First-principles data

[r2SCAN, at 300 K with vibrations] BeAl₃₁As₃₂ [P-43m, #215]: r2SCAN volume at 300 K including vibrational effects = 22.86 Å3/atom
[r2SCAN, at 300 K with vibrations] Mn₂NiBe [P4/nmm, #129]: r2SCAN volume at 300 K including vibrational effects = 11.74 Å3/atom